MgPtPd4 in Cmmm, neutral Pd vacancy defect (site 1 of 2), 36-atom supercell, referenced to the pure elements by PET-OMAD-S (machine-learned potential) => formation energy 1.54 eV
Ga3SiCN3 in Pm, neutral N-on-Ga antisite (site 1 of 3), 32-atom cell by DSH => calculated largest eigenvalue gap in the neighborhood of the Fermi level 2.542 eV, calculated E_gap (HOMO-LUMO) 2.542 eV, net magnetic moment of the simulation cell (spin only) 2 μB, maximum spin magnetic moment on a single atom 0.771 μB
BaPdSe2 in Cmcm by WC => volume 27.9 Å³ per atom
SnPtO4(1 1 0) slab in I4_1md, 4.6 Å slab by MACE-MPA-0 (machine-learned potential) => E_surf 1.22 J m-2
In6ReSe7 in R3, two dopants in close proximity by HISS (remark: doubtful: it includes the strain energy of another functional's geometry) => pair interaction energy (negative = attractive) -2.371 eV
VMnFeCo in F-43m, Mg substituting for Mn, substitution level 1/8 by PBEsol+DMFT => largest persistent d-electron local moment in the paramagnet 2.120 μB, max. instantaneous d moment 2.798 μB
FeCoHfSi2 in I-4m2 by DFT (r2SCAN) => near-Fermi-level density of states (DOS, window half-width ≈ 0.4 eV) 0.453 states/eV per atom
Nb2Pd in P4/nmm, Ta substituting for Nb (next to 13 Nb and 1 Pd), substitution level 1/16 by rev-vdW-DF2 (remark: doubtful: it includes the strain energy of another functional's geometry) => substitution energy 0.00 eV
CuInSn(11-20) slab in R-3m, 4.5 Å slab by DFT (PBEsol) (remark: doubtful) => near-Fermi-level density of states (DOS, window half-width ≈ 0.2 eV) 0.454 states/eV per atom
ScCuOS in R-3m, Cl substituting for O, substitution level 1/8 by DFT (r2SCAN) => net magnetic moment of the simulation cell (spin only) 1 μB, maximum spin magnetic moment on a single atom 0.134 μB
SnGe2(1 0 0) slab in Imma, 8.4 Å thick hydrogen-passivated film by DFT (PBEsol) => surface energy γ relative to the bulk crystal and gas-phase H2 0.322 J m-2
BaVN3(1 0 0) slab in Cmcm, 6.4 Å slab by PET-OMat-S (machine-learned potential) (remark: doubtful: the cells may differ in a second way, such as a distortion that only some of them made, so their differences needn't come from the stated change) => E_surf 1.23 J m-2